SrIr2P2 in P3221, trigonal, (10-11) facet, terminated by P over Ir, from the bulk band edges / hybrid DFT (HSE06) / electron affinity 3.76 eV
AgTa2F12 in P-1, triclinic, (0 0 1) facet, terminated by F over F and TaF, from the bulk band edges / hybrid DFT (HSE06) / electron affinity 7.60 eV
LiNdTi2O6 in Pmc21, orthorhombic, (1 0 0) facet, terminated by a half-occupied layer of LiO over O, from the bulk band edges / DFT (r2SCAN) (remark: 4f levels left out) / electron affinity 4.02 eV
TiSnO4 in Cm, monoclinic, (0 1 0) facet, terminated by O over TiSnO2, from the bulk band edges / DFT (r2SCAN) / electron affinity 5.46 eV
PbNiF6 in R-3, rhombohedral, (0001) facet, terminated by a half-occupied layer of Ni over 3 F, from the bulk band edges / hybrid DFT (HSE06) / electron affinity 6.99 eV
MgCd4O5 in I-4, (110) surface, ending in half a plane of O over Cd and O, from the bulk band edges / DFT (r2SCAN) / electron affinity 5.11 eV
CdSb2 in I4122, (100) surface, ending in Sb over 2 Cd, from the bulk band edges / r2SCAN+rVV10 / electron affinity 4.93 eV
LaVO4 in P21/c, (102) surface, ending in 2 O (out of LaVO4) over LaVO2 (out of LaVO4) and LaVO4, from the bulk band edges / hybrid DFT (HSE06) / electron affinity 3.30 eV
LiNO3·3H2O in Cmcm, (112) surface, ending in O (out of NO3H) over H, NO2H (out of NO3H) and H, from the bulk band edges / r2SCAN+rVV10 / electron affinity 3.17 eV
Ba(N3)Cl in P21/m, monoclinic, (0 0 1) facet, terminated by N over 2 N, from the bulk band edges / DFT (r2SCAN) / electron affinity 1.75 eV
Cu2InGaSe4 in I-4, tetragonal, (1 0 1) facet, terminated by Se over Ga, from the bulk band edges / hybrid DFT (HSE06) / electron affinity 4.61 eV
chromatite (calcium chromate), (1 0 1) facet, terminated by Ca over 2 O, from the bulk band edges / DFT (r2SCAN) / electron affinity 3.57 eV
beta-BiFeO3 in Pnma, (110) surface, ending in Bi over half a plane of O, O and O, from the bulk band edges / hybrid DFT (HSE06) / electron affinity 3.05 eV
Mg2VO3 in P-3m1, trigonal, (10-10) facet, terminated by MgO over VO, from the bulk band edges / r2SCAN+U / electron affinity 1.61 eV
NiMnF6 in R-3, rhombohedral, (01-12) facet, terminated by F over 2 F, from the bulk band edges / hybrid DFT (HSE06) / electron affinity 6.52 eV
BaAlSiH in P3m1, trigonal, (11-20) facet, terminated by BaAlSiH over BaAlSiH, from the bulk band edges / DFT (r2SCAN) / electron affinity 2.89 eV
Ga2AlSb3 in I-4m2, tetragonal, (1 0 0) facet, terminated by Ga2AlSb3 over Ga2AlSb3, from the bulk band edges / hybrid DFT (HSE06) / electron affinity 3.75 eV
double perovskite Sr2CaIrO6, (1 0 -1) facet, terminated by O over O, from the bulk band edges / DFT (r2SCAN) / electron affinity 4.62 eV
HfSe2S in P21/m, (001) surface, ending in 2 Se over Hf, from the bulk band edges / r2SCAN+rVV10 / electron affinity 5.19 eV
ZnGa2TeS3 in P1, (001) surface, ending in half a plane of Ga over 2 S, from the bulk band edges / DFT (r2SCAN) / electron affinity 4.40 eV
lanthanum borogermanate (LaGeBO5) in P31, trigonal, (10-10) facet, terminated by O over O, LaGe and O, from the bulk band edges / DFT (r2SCAN) / electron affinity 2.72 eV
LaNiB3O7 in Cmme, orthorhombic, (1 1 0) facet, terminated by a half-occupied layer of BO over O, from the bulk band edges / hybrid DFT (HSE06) / electron affinity 3.05 eV
Na2LiGaAs2 in Cmce, orthorhombic, (1 1 0) facet, terminated by Na over As and Li, from the bulk band edges / DFT (r2SCAN) / electron affinity 2.78 eV
Ag2ZnFeF7 in Imma, orthorhombic, (0 1 0) facet, terminated by a half-occupied layer of F over a half-occupied layer of AgZn, a half-occupied layer of F and 2 F, from the bulk band edges / hybrid DFT (HSE06) / electron affinity 4.40 eV